* Rb2PbGeBr6 (Pc): DFT (r2SCAN) calculated density 4.23 g cm⁻³, cohesive energy (E_coh) 2.93 eV/atom
* Pd3Ga7 (Im-3m): DFT (r2SCAN) calculated density 7.92 g cm⁻³, formation energy ΔEcp relative to the most competing phases -14 meV/atom, cohesive energy (E_coh) 3.64 eV/atom, N(EF) 0.20 per eV per atom